Computed values

Li2La2PdPt3O8 (space group Pmm2) was studied in DFT-r2SCAN, where its bulk modulus K equals 149 GPa.

orthorhombic Y₃AlPo₆ (space group #36) was studied in DFT-r2SCAN, where its bulk modulus K equals 38 GPa.

Within r2SCAN+rVV10, rhombohedral NaGaGeAs₂ (space group #160) is found to have a bulk modulus K of 47 GPa.

Within DFT-r2SCAN, rhombohedral HfTaMo₂C₄ (space group #166) is found to have a bulk modulus K of 319 GPa.

Within DFT-r2SCAN, orthorhombic CoNiB₂ (space group #38) is found to have a bulk modulus K of 281 GPa.

hexagonal ScZrInN (space group #186) was studied in DFT-r2SCAN, where its bulk modulus K equals 124 GPa.

Within DFT-r2SCAN, tetragonal Cu₄Ge (space group #87) is found to have a bulk modulus K of 148 GPa.

Within DFT-PBEsol, BaNb3O6 (space group P-62m) is found to have a bulk modulus K of 126 GPa.

Within r2SCAN+rVV10, orthorhombic Al₉Sb₅Te₆ (space group #25) is found to have a bulk modulus K of 31 GPa.

rhombohedral LiSnBi₂Sb (space group #166) was studied in r2SCAN+rVV10, where its bulk modulus K equals 36 GPa.

orthorhombic TlBr₃ (space group #66) was studied in DFT-r2SCAN, where its bulk modulus K equals 10 GPa.

hexagonal Ca₃Ga₄C₆ (space group #191) was studied in DFT-r2SCAN, where its bulk modulus K equals 93 GPa.

Within DFT-r2SCAN, orthorhombic Pd₃Au₂Cd (space group #65) is found to have a bulk modulus K of 153 GPa.

Within r2SCAN+U, tetragonal K₄HgNiO₄ (space group #141) is found to have a bulk modulus K of 34 GPa.

cubic LiZrSe₂ (space group #227) was studied in DFT-r2SCAN, where its bulk modulus K equals 59 GPa.

triclinic Cs₅Ta₄ReOF₂₈ (space group #1) was studied in r2SCAN+rVV10, where its bulk modulus K equals 18 GPa.